Calculated properties

According to DFT-LDA, TiMnCo2 [P4/mmm, #123] has an orbital moment of the most magnetic element of 0.033 μB.

At the r2SCAN meta-GGA level, CrPt4Ni3 [I4/mmm, #139] (ε = -3.6% along [001], all other strain components zero) (remark: doubtful) shows an orbital moment of the most magnetic element of 0.021 μB, an energy relative to the unstrained cell of 17.89 meV/atom and a uniaxial stress, positive in tension of -12.01 GPa.

At the DFT (PBEsol) level, BaVNiP2 [I-4m2, #119] shows an orbital moment of the most magnetic element of -0.005 μB, a Poisson's ratio (Hill average) of 0.258, a longitudinal speed of sound in a polycrystal of 5.132 km/s, a transverse speed of sound in a polycrystal of 2.933 km/s and an elastic Debye temperature of 365.8 K.

According to DFT (PBEsol), FeAlSn [I4mm, #107] (ε_biax = +2.25% in the (001) plane, all other strains zero) has an orbital moment of the most magnetic element of 0.044 μB and a mean in-plane stress, positive in tension of 5.640 GPa.

According to DFT (PBEsol), CoNi3 [I4/mmm, #139] has an orbital moment of the most magnetic element of 0.078 μB.

According to DFT (PBEsol), MnCoFe2 [P4/mmm, #123] (ε = +1.5% along [001], all other strain components zero) has an orbital moment of the most magnetic element of 0.050 μB and a uniaxial stress, positive in tension of 4.544 GPa.

At the DFT (PBEsol) level, TaCoIrNi [Pmmm, #47] shows an orbital moment of the most magnetic element of 0.042 μB, a shear modulus (Hill average) of 148.0 GPa, a Young's modulus (Hill average) of 378.2 GPa, a Poisson's ratio (Hill average) of 0.278, a longitudinal speed of sound in a polycrystal of 5.502 km/s and a transverse speed of sound in a polycrystal of 3.051 km/s.

According to r2SCAN meta-GGA, ScFeC2 [Amm2, #38] (-0.8% isotropic strain within the (001) plane) (remark: doubtful) has an orbital moment of the most magnetic element of 0.042 μB, an energy relative to the unstrained cell of 1.086 meV/atom and a mean in-plane stress, positive in tension of -2.099 GPa.

At the r2SCAN meta-GGA level, CrMn2Co [Fm-3m, #225] (remark: doubtful) shows an orbital moment of the most magnetic element of 0.010 μB.

According to DFT-LDA, B2 NiMn [Pm-3m] (+0.5% biaxial strain in the (001) plane) has an orbital moment of the most magnetic element of 0.014 μB, an energy relative to the unstrained cell of -0.001 meV/atom and a mean in-plane stress, positive in tension of 0.220 GPa.

According to DFT (PBEsol), B2 MnPd [Pm-3m] (-1.2% biaxial strain in the (001) plane) (remark: not the ground state) has an orbital moment of the most magnetic element of 0.007 μB and a mean in-plane stress, positive in tension of 0.664 GPa.

According to DFT (PBEsol), MgCoIrSn [F-43m, #216] has an orbital moment of the most magnetic element of 0.006 μB.

At the DFT (PBEsol) level, TaMnPt2 [I4/mmm, #139] (remark: doubtful) shows an orbital moment of the most magnetic element of 0.023 μB.

According to DFT-LDA, NbMnRuGa [F-43m, #216] has an orbital moment of the most magnetic element of 0.036 μB.

At the r2SCAN meta-GGA level, Pd6NiBi [P4/mmm, #123] (remark: doubtful) shows an orbital moment of the most magnetic element of 0.062 μB.

According to rVV10, NiPt5Zn4 [P4/mmm, #123] has an orbital moment of the most magnetic element of 0.049 μB, a Poisson's ratio (Hill average) of 0.349, a longitudinal speed of sound in a polycrystal of 4.132 km/s, a transverse speed of sound in a polycrystal of 1.990 km/s and an elastic Debye temperature of 271.8 K.

At the DFT (PBEsol) level, FeCo2Ni [I4/mmm, #139] (same cell size and shape as FePt2Ni) shows an orbital moment of the most magnetic element of 0.064 μB.

At the DFT (PBEsol) level, MnAgCuAl [F-43m] (-2% biaxial strain in the (001) plane) shows an orbital moment of the most magnetic element of 0.002 μB, an energy relative to the unstrained cell of 0.330 meV/atom and a mean in-plane stress, positive in tension of -0.418 GPa.

At the rVV10 level, Fe2Sb3 [R-3c] (+1.5% biaxial strain in the (0001) plane, other dimensions held) (remark: doubtful) shows an orbital moment of the most magnetic element of 0.060 μB, an energy relative to the unstrained cell of 6.044 meV/atom and a mean in-plane stress, positive in tension of 2.814 GPa.

At the DFT (PBEsol) level, CoCu2 [P-3m1, #164] shows an orbital moment of the most magnetic element of 0.065 μB.

According to DFT (PBEsol), MnNiGa2 [P4/mmm, #123] (same cell size and shape as MnPdGa2) has an orbital moment of the most magnetic element of 0.019 μB.

At the rVV10 level, Mn3FeNi4 [P4/mmm, #123] shows an orbital moment of the most magnetic element of 0.014 μB, a Poisson's ratio (Hill average) of 0.330, a longitudinal speed of sound in a polycrystal of 5.634 km/s, a transverse speed of sound in a polycrystal of 2.839 km/s and an elastic Debye temperature of 410.8 K.

At the WC level, TiCrIrZn [F-43m, #216] (-3% uniaxial deformation along [001]) shows an orbital moment of the most magnetic element of 0.039 μB.

At the r2SCAN meta-GGA level, YMnFeGe2 [I-4m2, #119] (-0.75% isotropic strain within the (001) plane) (remark: doubtful) shows an orbital moment of the most magnetic element of 0.013 μB, an energy relative to the unstrained cell of 1.178 meV/atom and a mean in-plane stress, positive in tension of -1.453 GPa.

According to DFT (PBEsol), Co2PtPd [Pmmm, #47] has an orbital moment of the most magnetic element of 0.078 μB, a Poisson's ratio (Hill average) of 0.288, a longitudinal speed of sound in a polycrystal of 5.306 km/s, a transverse speed of sound in a polycrystal of 2.896 km/s and an elastic Debye temperature of 411.1 K.

According to WC, CoNi2Zn [P4/mmm, #123] has an orbital moment of the most magnetic element of 0.095 μB.

According to DFT-LDA, Ti2CrIr2NiGa2 [P-4m2, #115] has an orbital moment of the most magnetic element of 0.029 μB, a Poisson's ratio (Hill average) of 0.351, a longitudinal speed of sound in a polycrystal of 5.364 km/s, a transverse speed of sound in a polycrystal of 2.569 km/s and an elastic Debye temperature of 365.1 K.

According to r2SCAN meta-GGA, Co3Al4 [I4/mmm, #139] (+1.5% isotropic strain within the (001) plane) (remark: doubtful) has an orbital moment of the most magnetic element of 0.044 μB, an energy relative to the unstrained cell of 3.508 meV/atom and a mean in-plane stress, positive in tension of 2.975 GPa.

According to DFT (PBEsol), FeCoPtNi [Pmmm, #47] has an orbital moment of the most magnetic element of 0.062 μB.

At the DFT-LDA level, MoMnIrGe [F-43m] (+1% uniaxial strain along [001]) shows an orbital moment of the most magnetic element of 0.067 μB, an energy relative to the unstrained cell of 0.841 meV/atom and a uniaxial stress, positive in tension of 1.988 GPa.

According to r2SCAN meta-GGA, MnNiGe [P63/mmc] (remark: doubtful) has an orbital moment of the most magnetic element of 0.007 μB.

According to rVV10, Mn3FeCo4 [P4/mmm, #123] has an orbital moment of the most magnetic element of 0.014 μB, a Poisson's ratio (Hill average) of 0.270, a longitudinal speed of sound in a polycrystal of 6.438 km/s, a transverse speed of sound in a polycrystal of 3.612 km/s and an elastic Debye temperature of 526.5 K.